Calculated properties

Q: What does HSE06 hybrid DFT give for Li10SiP2Se12 (P42mc, #105) (uniaxially strained by +1% along [100]) (remark: doubtful)?
A: The hole effective mass (harmonic mean over directions) is 2.596 mₑ.

Q: What does BLYP+D3 give for C28H24N2O4S4 (P-1, #2) (remark: doubtful: it includes the strain energy of another functional's geometry)?
A: The ΔHf is -0.19 eV/atom.

Task: estimate the WC result for V5RuGe2 (P-4m2, #115) (uniaxially strained by -2.4% along [100]).
Answer: electronic density of states near the Fermi level (within about 0.2 eV) 0.559 states/eV per atom

Q: What does r2SCAN meta-GGA give for In5NAs3Sb (R3m, #160)?
A: The ΔHf is -0.13 eV/atom.

Task: estimate the GGA-PBEsol result for CrWB8 (Pmn21).
Answer: electronic density of states near the Fermi level (within about 0.4 eV) 0.120 states/eV per atom

Task: estimate the HSE06 hybrid DFT result for Cs2TiBr4I2 (Immm, #71).
Answer: volume per atom 39.7 Å3/atom

Q: What does rSCAN give for BeCu2SiSe4 (Pmm2, #25) (remark: doubtful: it includes the strain energy of another functional's geometry)?
A: The relative energy E_rel (reference: I-42m ordering) is 36.42 meV/atom.

Q: What does r2SCAN+D4 give for C17H22B10 (P-1, #2) (under 2 GPa) (remark: doubtful)?
A: The hole effective mass (harmonic mean over directions) is 3.184 mₑ.